Computed values

| Formula | Symmetry | Functional | Result | measured |
|---|---|---|---|---|
| trigonal SrBr2·6H2O | P321 | r²SCAN+rVV10 shifted to the HSE06 gap | refractive index at 589 nm (E ⊥ c) 1.63; refractive index n_c at 589 nm 1.58 | refractive index = 1.557 (single crystal, at 589 nm, in the basal plane), refractive index = 1.535 (single crystal, at 589 nm, along c) |
| triclinic CaHf15O31 | P1 | r²SCAN shifted to the HSE06 gap | refractive index at 589 nm in a direction 36° from the b axis 2.04; n(589 nm) at 40° from c 2.09; n(589 nm) at 51° from c 2.10 | - |
| monoclinic Na2PbNpBr8 | P2/m | r²SCAN+rVV10 shifted to the HSE06 gap | 589 nm refractive index along an indicatrix axis inclined at 29° to a 2.00; RI at 589 nm (along b) 2.03; n(589 nm) at 31° from c 2.06 | - |
| HfSnF6 | P2/c | r²SCAN+rVV10 shifted to the HSE06 gap | RI at 589 nm (along b) 1.73; refractive index n for 589 nm light polarised nearly normal to the b–c plane 1.76; n(589 nm) at 3° from c 1.80 | - |
| monoclinic Na3DyBi2Se6 | C2/m | r²SCAN+rVV10 shifted to the HSE06 gap | refractive index n for 589 nm light polarised normal to (001) 2.98; RI at 589 nm (along a) 3.35; RI at 589 nm (along b) 3.36 | - |
| BaCa2PuCl8 | P2/m | r²SCAN+rVV10 shifted to the HSE06 gap | RI at 589 nm (along b) 1.79; 589 nm refractive index along an indicatrix axis inclined at 35° to a 1.79; n(589 nm) at 34° from c 1.85 | - |
| monoclinic Fr4CoO4 | C2/m | r²SCAN+U+rVV10 shifted to the HSE06 gap | 589 nm refractive index along an indicatrix axis inclined at 30° to a 1.90; RI at 589 nm (along b) 2.29; n(589 nm) at 51° from c 2.31 | - |
| monoclinic CsRbAuAs | P21/m | r²SCAN+rVV10 shifted to the HSE06 gap | 589 nm refractive index along an indicatrix axis inclined at 30° to a 2.57; n(589 nm) at 48° from c 3.39; RI at 589 nm (along b) 3.56 | - |
| orthorhombic Cs2MnTe2 | Ibam | r²SCAN+rVV10 shifted to the HSE06 gap | RI at 589 nm (along a) 2.20; RI at 589 nm (along b) 2.22; refractive index n_c at 589 nm 2.37 | - |
| rhombohedral CsBiS2 | R-3m | r²SCAN shifted to the HSE06 gap + SOC | refractive index at 589 nm (E ⊥ c) 3.70; refractive index n_c at 589 nm 3.11 | - |
| CuCdCl4·4H2O | P-1 | r²SCAN+rVV10 shifted to the HSE06 gap | refractive index at 589 nm in a direction 51° from the b axis 1.67; refractive index at 589 nm in a direction 43° from the b axis 1.68; n(589 nm) at 46° from c 1.81 | - |
| orthorhombic Fe2(TeO3)3 | Pnma | r²SCAN+U shifted to the HSE06 gap | RI at 589 nm (along a) 2.19; RI at 589 nm (along b) 2.25; refractive index n_c at 589 nm 2.17 | - |
| ZrGeTe3Se | Cmc21 | r²SCAN+rVV10 shifted to the HSE06 gap | RI at 589 nm (along a) 3.50; RI at 589 nm (along b) 3.74; refractive index n_c at 589 nm 4.18 | - |
| rhombohedral Li6PuO6 | R-3m | r²SCAN shifted to the HSE06 gap | refractive index at 589 nm (E ⊥ c) 1.90; refractive index n_c at 589 nm 1.79 | - |
| monoclinic Rb3CuCd2F9 | C2/m | r²SCAN shifted to the HSE06 gap | RI at 589 nm (along b) 1.49; n(589 nm) at 28° from c 1.49; 589 nm refractive index along an indicatrix axis inclined at 30° to a 1.51 | - |
| monoclinic K2Y2ZrSe6 | C2/m | r²SCAN+rVV10 shifted to the HSE06 gap | refractive index n for 589 nm light polarised normal to (001) 2.40; RI at 589 nm (along a) 2.73; RI at 589 nm (along b) 2.75 | - |
| triclinic K3ReO2(CN)4 | P-1 | r²SCAN shifted to the HSE06 gap | n(589 nm) at 54° from c 1.68; refractive index at 589 nm in a direction 26° from the b axis 1.73; 589 nm refractive index along an indicatrix axis inclined at 23° to a 1.83 | - |
| orthorhombic C4H11ClSi | Pna21 | r²SCAN+rVV10 shifted to the HSE06 gap | RI at 589 nm (along a) 1.57; RI at 589 nm (along b) 1.57; refractive index n_c at 589 nm 1.64 | - |
| orthorhombic La2Al2GeS8 | Cmc21 | r²SCAN shifted to the HSE06 gap | RI at 589 nm (along a) 2.50; RI at 589 nm (along b) 2.55; refractive index n_c at 589 nm 2.47 | - |
| monoclinic C8H8Br2F2 | P21/c | r²SCAN+rVV10 shifted to the HSE06 gap | refractive index n for 589 nm light polarised normal to (001) 1.65; RI at 589 nm (along a) 1.71; RI at 589 nm (along b) 1.72 | - |
| tetragonal BiPd2F11 | I4/mcm | r²SCAN shifted to the HSE06 gap | refractive index at 589 nm (E ⊥ c) 2.06; refractive index n_c at 589 nm 2.00 | - |
| RbSrPdF6 | Imma | r²SCAN shifted to the HSE06 gap | RI at 589 nm (along a) 1.59; RI at 589 nm (along b) 1.76; refractive index n_c at 589 nm 1.61 | - |
| orthorhombic In4S3 | Pnnm | r²SCAN+rVV10 shifted to the HSE06 gap | RI at 589 nm (along a) 3.95; RI at 589 nm (along b) 4.11; refractive index n_c at 589 nm 3.45 | - |
| monoclinic KScSiSe4 | P21/m | r²SCAN+rVV10 shifted to the HSE06 gap | refractive index at 589 nm approximately along c* 2.46; RI at 589 nm (along b) 2.60; 589 nm refractive index along an indicatrix axis inclined at 9° to a 2.68 | - |
| monoclinic Li4AlCrO6 | C2 | r²SCAN+U shifted to the HSE06 gap | refractive index n for 589 nm light polarised normal to (001) 2.41; RI at 589 nm (along b) 2.83; RI at 589 nm (along a) 3.06 | - |
| monoclinic Tl3HoI6 | C2 | r²SCAN+rVV10 shifted to the HSE06 gap | n(589 nm) at 35° from c 2.25; 589 nm refractive index along an indicatrix axis inclined at 12° to a 2.35; RI at 589 nm (along b) 2.38 | - |
| orthorhombic Na2S2O6·2H2O | Pnma | r²SCAN shifted to the HSE06 gap | RI at 589 nm (along a) 1.56; RI at 589 nm (along b) 1.57; refractive index n_c at 589 nm 1.58 | refractive index = 1.482, refractive index = 1.4953 (single listed value) |
| C5H22B11NSn | P-1 | r²SCAN+rVV10 shifted to the HSE06 gap | n(589 nm) at 54° from c 1.79; refractive index at 589 nm in a direction 33° from the b axis 1.85; n(589 nm) at 38° from c 1.94 | - |
| orthorhombic BaCaZnBi2 | Cmc21 | r²SCAN+rVV10 shifted to the HSE06 gap | RI at 589 nm (along a) 4.85; RI at 589 nm (along b) 4.51; refractive index n_c at 589 nm 5.15 | - |
| monoclinic Rb2ReO4 | C2/m | r²SCAN shifted to the HSE06 gap | refractive index n for 589 nm light polarised normal to (001) 1.77; RI at 589 nm (along b) 1.85; RI at 589 nm (along a) 1.87 | - |
| SmTbO2Te | I4mm | r²SCAN shifted to the HSE06 gap | refractive index at 589 nm (E ⊥ c) 2.79; refractive index n_c at 589 nm 2.46 | - |
| triclinic Rb2Bi(ClO4)5 | P-1 | r²SCAN shifted to the HSE06 gap + SOC | refractive index at 589 nm in a direction 31° from the b axis 1.65; n(589 nm) at 59° from c 1.67; n(589 nm) at 31° from c 1.68 | - |